Task: estimate the r²SCAN + SOC result for erniggliite (Tl2SnAs2S6) (remark: The undoped crystal's own electrons and holes change the coefficient by 10 μV/K or more up to 10¹⁸ per cm³ at 900 K, and the second set's often at heavier doping and lower temperature too. Those values hang on the gap, and on giving electrons and holes the same relaxation time. r2SCAN usually makes a gap too narrow. HSE06 gives these bands a gap of 1.64 eV).
Answer: undoped electrical conductivity over relaxation time along the a axis at 900 K 0.0063 ×10¹⁸ per Ω m s and ratio of c-axis electrical conductivity to relaxation time at 900 K without doping 0.0034 ×10¹⁸ per Ω m s

Q: What does r²SCAN + SOC give for MgHgS2 in P-4m2?
A: The undoped electrical conductivity over relaxation time along the a axis at 900 K is 0.00069 ×10¹⁸ per Ω m s and the ratio of c-axis electrical conductivity to relaxation time at 900 K without doping is 0.00057 ×10¹⁸ per Ω m s.

Task: estimate the r²SCAN + SOC result for tetragonal In2SbP in I-42d (remark: The undoped crystal's own electrons and holes change the coefficient by 10 μV/K or more up to 10¹⁸ per cm³ at 600 K and up to 10¹⁹ at 900 K, and the second set's often at heavier doping and lower temperature too. Those values, of which some even have their sign reversed, hang on the gap, and on giving electrons and holes the same relaxation time. r2SCAN usually makes a gap too narrow. HSE06 gives these bands a gap of 0.69 eV).
Answer: undoped electrical conductivity over relaxation time along the a axis at 300 K 0.00032 ×10¹⁸ per Ω m s, undoped electrical conductivity over relaxation time along the a axis at 600 K 0.049 ×10¹⁸ per Ω m s, undoped electrical conductivity over relaxation time along the a axis at 900 K 0.32 ×10¹⁸ per Ω m s, ratio of c-axis electrical conductivity to relaxation time at 300 K without doping 0.00039 ×10¹⁸ per Ω m s, ratio of c-axis electrical conductivity to relaxation time at 600 K without doping 0.055 ×10¹⁸ per Ω m s and ratio of c-axis electrical conductivity to relaxation time at 900 K without doping 0.35 ×10¹⁸ per Ω m s

Task: estimate the r²SCAN + SOC result for TaGa3 in I4/mmm (remark: The undoped crystal's own electrons and holes change the coefficient by 10 μV/K or more up to 10²¹ per cm³ at 300 K, up to 10²¹ at 600 K and up to 10²¹ at 900 K, and the second set's often at heavier doping and lower temperature too. Those values, of which some even have their sign reversed, hang on the overlap, and on giving electrons and holes the same relaxation time. HSE06 gives these bands no gap).
Answer: intrinsic σ/τ at 300 K 81 ×10¹⁸ per Ω m s, intrinsic σ/τ at 600 K 92 ×10¹⁸ per Ω m s and intrinsic σ/τ at 900 K 100 ×10¹⁸ per Ω m s

Task: estimate the HSE06 + SOC result for ThReB4 in Cmmm.
Answer: intrinsic σ/τ at 300 K 180 ×10¹⁸ per Ω m s, intrinsic σ/τ at 600 K 180 ×10¹⁸ per Ω m s and intrinsic σ/τ at 900 K 180 ×10¹⁸ per Ω m s

Task: estimate the HSE06 + SOC result for rhombohedral HgCdS2 in R3m.
Answer: intrinsic σ/τ at 600 K 0.00011 ×10¹⁸ per Ω m s and intrinsic σ/τ at 900 K 0.0076 ×10¹⁸ per Ω m s

Task: estimate the HSE06 + SOC result for ReNCl4 in I4.
Answer: intrinsic σ/τ at 900 K 0.00011 ×10¹⁸ per Ω m s

Task: estimate the r²SCAN + SOC result for tetragonal Zn2GeSiAs4 in I-42m (remark: The undoped crystal's own electrons and holes change the coefficient by 10 μV/K or more up to 10¹⁹ per cm³ at 300 K, up to 10²⁰ at 600 K and up to 10²⁰ at 900 K, and the second set's often at heavier doping and lower temperature too. Those values, of which some even have their sign reversed, hang on the overlap, and on giving electrons and holes the same relaxation time. r2SCAN can close a real gap. HSE06 gives these bands a gap of 0.35 eV).
Answer: intrinsic σ/τ at 300 K 1.0 ×10¹⁸ per Ω m s, intrinsic σ/τ at 600 K 3.2 ×10¹⁸ per Ω m s and intrinsic σ/τ at 900 K 6.4 ×10¹⁸ per Ω m s

Task: estimate the HSE06 + SOC result for tetragonal Ga2GeS in I-42d.
Answer: intrinsic σ/τ at 900 K 0.00059 ×10¹⁸ per Ω m s

Q: What does r²SCAN + SOC give for Li4SrP2 in R-3m?
A: The undoped electrical conductivity over relaxation time along the a axis at 900 K is 0.0026 ×10¹⁸ per Ω m s and the ratio of c-axis electrical conductivity to relaxation time at 900 K without doping is 0.0025 ×10¹⁸ per Ω m s.

Q: What does r²SCAN + SOC give for HgCd4Se5 in R3m (remark: The undoped crystal's own electrons and holes change the coefficient by 10 μV/K or more up to 10¹⁸ per cm³ at 600 K and up to 10¹⁹ at 900 K, and the second set's often at heavier doping and lower temperature too. Those values, of which some even have their sign reversed, hang on the gap, and on giving electrons and holes the same relaxation time. r2SCAN usually makes a gap too narrow. HSE06 gives these bands a gap of 0.86 eV)?
A: The undoped electrical conductivity over relaxation time along the a axis at 300 K is 0.00036 ×10¹⁸ per Ω m s, the undoped electrical conductivity over relaxation time along the a axis at 600 K is 0.058 ×10¹⁸ per Ω m s, the undoped electrical conductivity over relaxation time along the a axis at 900 K is 0.38 ×10¹⁸ per Ω m s, the ratio of c-axis electrical conductivity to relaxation time at 300 K without doping is 0.00026 ×10¹⁸ per Ω m s, the ratio of c-axis electrical conductivity to relaxation time at 600 K without doping is 0.043 ×10¹⁸ per Ω m s and the ratio of c-axis electrical conductivity to relaxation time at 900 K without doping is 0.28 ×10¹⁸ per Ω m s.

Task: estimate the HSE06 + SOC result for triclinic BaSiTe3 in P-1.
Answer: intrinsic σ/τ at 900 K 0.0015 ×10¹⁸ per Ω m s

Q: What does r²SCAN + SOC give for Ca2MgSbN in P4/mmm (remark: The undoped crystal's own electrons and holes change the coefficient by 10 μV/K or more up to 10¹⁹ per cm³ at 300 K, up to 10¹⁹ at 600 K and up to 10²⁰ at 900 K, and the second set's often at heavier doping and lower temperature too. Those values hang on the gap, and on giving electrons and holes the same relaxation time. r2SCAN usually makes a gap too narrow. HSE06 gives these bands a gap of 0.05 eV)?
A: The intrinsic σ/τ at 300 K is 0.80 ×10¹⁸ per Ω m s, the intrinsic σ/τ at 600 K is 2.6 ×10¹⁸ per Ω m s and the intrinsic σ/τ at 900 K is 4.6 ×10¹⁸ per Ω m s.

Task: estimate the r²SCAN + SOC result for monoclinic NiHf2S4 in Cm (remark: The undoped crystal's own electrons and holes change the coefficient by 10 μV/K or more up to 10¹⁸ per cm³ at 300 K, up to 10¹⁹ at 600 K and up to 10²⁰ at 900 K, and the second set's often at heavier doping and lower temperature too. Those values, of which some even have their sign reversed, hang on the gap, and on giving electrons and holes the same relaxation time. r2SCAN usually makes a gap too narrow. HSE06 gives these bands a gap of 0.88 eV).
Answer: intrinsic σ/τ at 300 K 0.012 ×10¹⁸ per Ω m s, intrinsic σ/τ at 600 K 0.46 ×10¹⁸ per Ω m s and intrinsic σ/τ at 900 K 2.0 ×10¹⁸ per Ω m s

Q: What does HSE06 + SOC give for tetragonal Ga2AlSb3 in I-4m2?
A: The undoped electrical conductivity over relaxation time along the a axis at 600 K is 0.00047 ×10¹⁸ per Ω m s, the undoped electrical conductivity over relaxation time along the a axis at 900 K is 0.023 ×10¹⁸ per Ω m s, the ratio of c-axis electrical conductivity to relaxation time at 600 K without doping is 0.00039 ×10¹⁸ per Ω m s and the ratio of c-axis electrical conductivity to relaxation time at 900 K without doping is 0.019 ×10¹⁸ per Ω m s.

Q: What does r²SCAN + SOC give for tetragonal Zr2FePdSb2 in I-42d (remark: The undoped crystal's own electrons and holes change the coefficient by 10 μV/K or more up to 10¹⁸ per cm³ at 600 K and up to 10¹⁹ at 900 K, and the second set's often at heavier doping and lower temperature too. Those values, of which some even have their sign reversed, hang on the gap, and on giving electrons and holes the same relaxation time. HSE06 gives these bands a gap of 1.12 eV)?
A: The undoped electrical conductivity over relaxation time along the a axis at 600 K is 0.0042 ×10¹⁸ per Ω m s, the undoped electrical conductivity over relaxation time along the a axis at 900 K is 0.12 ×10¹⁸ per Ω m s, the ratio of c-axis electrical conductivity to relaxation time at 600 K without doping is 0.0017 ×10¹⁸ per Ω m s and the ratio of c-axis electrical conductivity to relaxation time at 900 K without doping is 0.045 ×10¹⁸ per Ω m s.

Q: What does r²SCAN + SOC give for orthorhombic InGa2N3 in Cmc21?
A: The intrinsic σ/τ at 900 K is 0.0015 ×10¹⁸ per Ω m s.

Task: estimate the HSE06 + SOC result for MgCdSn2As4 in I-4.
Answer: undoped electrical conductivity over relaxation time along the a axis at 600 K 0.0012 ×10¹⁸ per Ω m s, undoped electrical conductivity over relaxation time along the a axis at 900 K 0.032 ×10¹⁸ per Ω m s, ratio of c-axis electrical conductivity to relaxation time at 600 K without doping 0.0012 ×10¹⁸ per Ω m s and ratio of c-axis electrical conductivity to relaxation time at 900 K without doping 0.032 ×10¹⁸ per Ω m s

Q: What does r²SCAN + SOC give for PdSO4 in C2/c (remark: The undoped crystal's own electrons and holes change the coefficient by 10 μV/K or more up to 10¹⁸ per cm³ at 900 K, and the second set's often at heavier doping and lower temperature too. Those values hang on the gap, and on giving electrons and holes the same relaxation time. r2SCAN usually makes a gap too narrow. HSE06 gives these bands a gap of 3.15 eV; The holes are so heavy that they may hop rather than move in bands, which the calculation assumes)?
A: The undoped electrical conductivity over relaxation time along the best-conducting direction at 900 K is 0.0021 ×10¹⁸ per Ω m s, the undoped σ/τ along the second-best conducting axis at 900 K is 0.0014 ×10¹⁸ per Ω m s and the undoped conductivity-to-relaxation-time ratio in the third most conductive principal direction at 900 K is 0.00068 ×10¹⁸ per Ω m s.

Task: estimate the HSE06 + SOC result for delta′-NbN in P63/mmc.
Answer: intrinsic σ/τ at 300 K 180 ×10¹⁸ per Ω m s, intrinsic σ/τ at 600 K 180 ×10¹⁸ per Ω m s and intrinsic σ/τ at 900 K 180 ×10¹⁸ per Ω m s

Q: What does r²SCAN + SOC give for monoclinic Hf2TiPd4As4 in Pm (remark: The undoped crystal's own electrons and holes change the coefficient by 10 μV/K or more up to 10²⁰ per cm³ at 300 K, up to 10²¹ at 600 K and up to 10²¹ at 900 K, and the second set's often at heavier doping and lower temperature too. Those values hang on the overlap, and on giving electrons and holes the same relaxation time. r2SCAN can close a real gap. HSE06 gives these bands no gap)?
A: The intrinsic σ/τ at 300 K is 11 ×10¹⁸ per Ω m s, the intrinsic σ/τ at 600 K is 14 ×10¹⁸ per Ω m s and the intrinsic σ/τ at 900 K is 18 ×10¹⁸ per Ω m s.

Task: estimate the HSE06 + SOC result for Bi4Se5S in C2/m.
Answer: intrinsic σ/τ at 300 K 0.68 ×10¹⁸ per Ω m s, intrinsic σ/τ at 600 K 3.4 ×10¹⁸ per Ω m s and intrinsic σ/τ at 900 K 8.0 ×10¹⁸ per Ω m s

Q: What does HSE06 + SOC give for tetragonal CuHg2AlSe4 in I-4?
A: The undoped electrical conductivity over relaxation time along the a axis at 600 K is 0.0015 ×10¹⁸ per Ω m s, the undoped electrical conductivity over relaxation time along the a axis at 900 K is 0.041 ×10¹⁸ per Ω m s, the ratio of c-axis electrical conductivity to relaxation time at 600 K without doping is 0.0014 ×10¹⁸ per Ω m s and the ratio of c-axis electrical conductivity to relaxation time at 900 K without doping is 0.037 ×10¹⁸ per Ω m s.

Q: What does r²SCAN + SOC give for orthorhombic SrCaZnAs2 in Cmc21 (remark: The undoped crystal's own electrons and holes change the coefficient by 10 μV/K or more up to 10¹⁸ per cm³ at 900 K, and the second set's often at heavier doping and lower temperature too. Those values hang on the gap, and on giving electrons and holes the same relaxation time. r2SCAN usually makes a gap too narrow. HSE06 gives these bands a gap of 1.24 eV)?
A: The undoped electrical conductivity over relaxation time along the a axis at 600 K is 0.00050 ×10¹⁸ per Ω m s, the undoped electrical conductivity over relaxation time along the a axis at 900 K is 0.024 ×10¹⁸ per Ω m s, the intrinsic b-axis conductivity per unit relaxation time (σb/τ) at T = 600 K is 0.00011 ×10¹⁸ per Ω m s, the intrinsic b-axis conductivity per unit relaxation time (σb/τ) at T = 900 K is 0.0048 ×10¹⁸ per Ω m s, the ratio of c-axis electrical conductivity to relaxation time at 600 K without doping is 0.00022 ×10¹⁸ per Ω m s and the ratio of c-axis electrical conductivity to relaxation time at 900 K without doping is 0.010 ×10¹⁸ per Ω m s.

Task: estimate the r²SCAN + SOC result for monoclinic Cd2As3I in C2/c (remark: The undoped crystal's own electrons and holes change the coefficient by 10 μV/K or more up to 10¹⁸ per cm³ at 900 K, and the second set's often at heavier doping and lower temperature too. Those values hang on the gap, and on giving electrons and holes the same relaxation time. r2SCAN usually makes a gap too narrow. HSE06 gives these bands a gap of 1.44 eV).
Answer: intrinsic σ/τ at 600 K 0.00013 ×10¹⁸ per Ω m s and intrinsic σ/τ at 900 K 0.010 ×10¹⁸ per Ω m s

Q: What does r²SCAN + SOC give for 3R-ZrCl2 in R3m (remark: The undoped crystal's own electrons and holes change the coefficient by 10 μV/K or more up to 10¹⁸ per cm³ at 900 K, and the second set's often at heavier doping and lower temperature too. Those values hang on the gap, and on giving electrons and holes the same relaxation time. r2SCAN usually makes a gap too narrow. HSE06 gives these bands a gap of 1.36 eV)?
A: The undoped electrical conductivity over relaxation time along the a axis at 600 K is 0.0015 ×10¹⁸ per Ω m s, the undoped electrical conductivity over relaxation time along the a axis at 900 K is 0.065 ×10¹⁸ per Ω m s, the ratio of c-axis electrical conductivity to relaxation time at 600 K without doping is 0.00047 ×10¹⁸ per Ω m s and the ratio of c-axis electrical conductivity to relaxation time at 900 K without doping is 0.019 ×10¹⁸ per Ω m s.

Task: estimate the HSE06 + SOC result for tetragonal AgIn2PSe2 in I-4m2.
Answer: intrinsic σ/τ at 600 K 0.0013 ×10¹⁸ per Ω m s and intrinsic σ/τ at 900 K 0.037 ×10¹⁸ per Ω m s

Task: estimate the r²SCAN + SOC result for monoclinic AgBi2Se3Cl in P21/m (remark: The undoped crystal's own electrons and holes change the coefficient by 10 μV/K or more up to 10¹⁸ per cm³ at 600 K and up to 10¹⁹ at 900 K, and the second set's often at heavier doping and lower temperature too. Those values hang on the gap, and on giving electrons and holes the same relaxation time. r2SCAN usually makes a gap too narrow. HSE06 gives these bands a gap of 0.81 eV).
Answer: undoped electrical conductivity over relaxation time along the best-conducting direction at 300 K 0.00017 ×10¹⁸ per Ω m s, undoped electrical conductivity over relaxation time along the best-conducting direction at 600 K 0.083 ×10¹⁸ per Ω m s, undoped electrical conductivity over relaxation time along the best-conducting direction at 900 K 0.84 ×10¹⁸ per Ω m s, undoped σ/τ along the second-best conducting axis at 300 K 0.00010 ×10¹⁸ per Ω m s, undoped σ/τ along the second-best conducting axis at 600 K 0.053 ×10¹⁸ per Ω m s and undoped σ/τ along the second-best conducting axis at 900 K 0.57 ×10¹⁸ per Ω m s

Task: estimate the r²SCAN + SOC result for defect chalcopyrite HgIn2Se4 (remark: The undoped crystal's own electrons and holes change the coefficient by 10 μV/K or more up to 10¹⁸ per cm³ at 900 K, and the second set's often at heavier doping and lower temperature too. Those values hang on the gap, and on giving electrons and holes the same relaxation time. r2SCAN usually makes a gap too narrow. HSE06 gives these bands a gap of 1.33 eV).
Answer: intrinsic σ/τ at 600 K 0.00041 ×10¹⁸ per Ω m s and intrinsic σ/τ at 900 K 0.017 ×10¹⁸ per Ω m s

Q: What does r²SCAN + SOC give for monoclinic Ca2GaGeN in P21/m (remark: The undoped crystal's own electrons and holes change the coefficient by 10 μV/K or more up to 10¹⁹ per cm³ at 300 K, up to 10¹⁹ at 600 K and up to 10²⁰ at 900 K, and the second set's often at heavier doping and lower temperature too. Those values hang on the gap, and on giving electrons and holes the same relaxation time. r2SCAN usually makes a gap too narrow. HSE06 gives these bands a gap of 0.42 eV)?
A: The undoped conductivity-to-relaxation-time ratio in the third most conductive principal direction at 300 K is 0.095 ×10¹⁸ per Ω m s, the undoped conductivity-to-relaxation-time ratio in the third most conductive principal direction at 600 K is 0.64 ×10¹⁸ per Ω m s and the undoped conductivity-to-relaxation-time ratio in the third most conductive principal direction at 900 K is 1.4 ×10¹⁸ per Ω m s.

Task: estimate the r²SCAN + SOC result for monoclinic Cu2CdGeTe3Se in Cm (remark: The undoped crystal's own electrons and holes change the coefficient by 10 μV/K or more up to 10¹⁹ per cm³ at 300 K, up to 10²⁰ at 600 K and up to 10²⁰ at 900 K, and the second set's often at heavier doping and lower temperature too. Those values, of which some even have their sign reversed, hang on the gap, and on giving electrons and holes the same relaxation time. r2SCAN usually makes a gap too narrow. HSE06 gives these bands a gap of 0.52 eV).
Answer: intrinsic σ/τ at 300 K 0.46 ×10¹⁸ per Ω m s, intrinsic σ/τ at 600 K 1.7 ×10¹⁸ per Ω m s and intrinsic σ/τ at 900 K 3.7 ×10¹⁸ per Ω m s

Q: What does r²SCAN + SOC give for tetragonal AgCd2GaS4 in I-42m?
A: The undoped electrical conductivity over relaxation time along the a axis at 900 K is 0.0012 ×10¹⁸ per Ω m s and the ratio of c-axis electrical conductivity to relaxation time at 900 K without doping is 0.0013 ×10¹⁸ per Ω m s.